Calculated properties

CrNiAs (space group #189), P incorporated on the As sublattice (next to 3 Cr and 6 Ni), 1 in every 9 substituted / DFT-PBE / DOS within ~0.4 eV of EF 0.555 states/eV per atom / electron spin polarization in an energy window around EF 24.55 % / total magnetic moment per cell 26.58 μB / largest atomic spin magnetic moment 2.773 μB
Sr₃Zn₄Sb₄ (space group #12), neutral Sr vacancy (17-fold site), periodic cell with 33 atoms / DFT (r2SCAN) / DOS within ~0.4 eV of EF 0.311 states/eV per atom
TaWS₄ (space group #187), Al incorporated on the W sublattice, 1 in every 4 substituted / optB88-vdW / DOS within ~0.4 eV of EF 0.518 states/eV per atom
BePbAs₂ (space group #160) / DFT (r2SCAN) / DOS within ~0.4 eV of EF 0.106 states/eV per atom
SnSiGe₂ (space group #156), ε_biaxial = +2%, strain plane (0001) / AM05 / DOS within ~0.4 eV of EF 0.104 states/eV per atom
VMn (space group #221), neutral Mn vacancy, periodic cell with 32 atoms / DFT-PBEsol (remark: doubtful: the average over energy may be far from the value at the Fermi level itself, and can even change the other way) / DOS within ~0.4 eV of EF 0.524 states/eV per atom
CoAl₃ (space group #221), Ga incorporated on the Al sublattice, 1 in every 24 substituted / DFT-PBE / DOS within ~0.4 eV of EF 0.406 states/eV per atom
Hf₂Ti₂NbN₅ (space group #160), Zr incorporated on the Hf sublattice (site 1 of 2), Zr doping level: 16.7% / DFT (LDA) / DOS within ~0.4 eV of EF 0.376 states/eV per atom
TiP-type hafnium monophosphide, neutral Hf vacancy, periodic cell with 32 atoms / r2SCAN+D3(BJ)-ATM+SOC / DOS within ~0.4 eV of EF 0.308 states/eV per atom
WVS₂Te₂ (space group #187), Sb incorporated on the Te sublattice, Sb doping level: 12.5% / DFT (LDA) / DOS within ~0.4 eV of EF 0.490 states/eV per atom / total magnetic moment per cell 0.018 μB / largest atomic spin magnetic moment 0.005 μB
NbWMo2S8 (space group Pmm2) / GFN1-xTB (tight binding) / DOS within ~0.4 eV of EF 0.317 states/eV per atom / Voigt–Reuss–Hill shear modulus 24.75 GPa / Young's modulus (Voigt–Reuss–Hill average) 64.53 GPa / Γ-point frequency of the computational cell's topmost phonon branch 426.1 cm⁻¹
PbSiGe₆ (space group #38) / DFT (LDA) / DOS within ~0.4 eV of EF 0.099 states/eV per atom / mixing energy relative to SiGe₃ and PbGe₃ in the Cmcm structure 52.61 meV atom⁻¹
Nb₂P₂SeS (space group #44) / RPBE / DOS within ~0.4 eV of EF 0.507 states/eV per atom
aluminium, Cd substitutional, 1 in every 27 substituted / DFT-PBE / DOS within ~0.4 eV of EF 0.396 states/eV per atom
Sn₂Si₃Ge₅ (space group #8), In incorporated on the Sn sublattice (site 2 of 2), 1 in every 6 substituted / DFT-PBE / DOS within ~0.4 eV of EF 0.107 states/eV per atom
IrCuAl2 (space group Pmmm), under -3% of biaxial strain in the (100) plane / DFT-PBE / DOS within ~0.4 eV of EF 0.331 states/eV per atom
Ba₃Sr₂Al₉ (space group #160) / DFT-PBEsol / DOS within ~0.4 eV of EF 0.475 states/eV per atom
Ba₂CuHgS₄ (space group #123) / PBE+D3(BJ) (remark: doubtful) / DOS within ~0.4 eV of EF 0.113 states/eV per atom
TiIrO4 (space group Cmmm), F substituting for O (next to 2 Ir and 1 Ti), 1 in 16 / DFT-PBEsol / DOS within ~0.4 eV of EF 0.323 states/eV per atom
TiVSi₄ (space group #22) / DFT-PBEsol / DOS within ~0.4 eV of EF 0.351 states/eV per atom
NbW3S4Se4 (space group P3m1) / GFN1-xTB (tight binding) / DOS within ~0.4 eV of EF 0.292 states/eV per atom
palladium / LAK / DOS within ~0.4 eV of EF 1.759 states/eV per atom
Heusler TiCo₂Sn (space group #225), Zn incorporated on the Sn sublattice, 1 in every 8 substituted / DFT-PBEsol / DOS within ~0.4 eV of EF 0.574 states/eV per atom / electron spin polarization in an energy window around EF 12.26 % / total magnetic moment per cell 13.96 μB / largest atomic spin magnetic moment 0.943 μB
Si₃C₂Ge (space group #44) / r2SCAN+rVV10 / DOS within ~0.4 eV of EF 0.123 states/eV per atom
HfWO₄ (space group #65) / DFT (r2SCAN) (remark: doubtful) / DOS within ~0.4 eV of EF 0.591 states/eV per atom
Bi₂P₂S₃ (space group #12) / DFT-PBEsol (remark: doubtful: the cells may differ in a second way, such as a distortion that only some of them made, so their differences needn't come from the stated change) / DOS within ~0.4 eV of EF 0.299 states/eV per atom
zinc germanium diarsenide (space group #160), neutral Li in an interstitial position, periodic cell with 28 atoms / DFT (r2SCAN) / DOS within ~0.4 eV of EF 0.142 states/eV per atom
Nb₃MoO₈, sheet / DFT-PBEsol (remark: doubtful) / DOS within ~0.4 eV of EF 0.459 states/eV per atom
Si₅C₃Ge₂ (space group #8), Ga incorporated on the Si sublattice (site 5 of 5), Ga doping level: 10% / optB88-vdW / DOS within ~0.4 eV of EF 0.115 states/eV per atom
In₃P₂As (space group #139) / DFT (r2SCAN) / DOS within ~0.4 eV of EF 0.461 states/eV per atom
epsilon-hafnium(II) hydride, neutral H vacancy, periodic cell with 48 atoms / rSCAN / DOS within ~0.4 eV of EF 0.194 states/eV per atom
NbW2S4Se2 (space group Cm), Al substituting for W (next to 3 S and 3 Se), 25% Al / PBE+rVV10L / DOS within ~0.4 eV of EF 0.395 states/eV per atom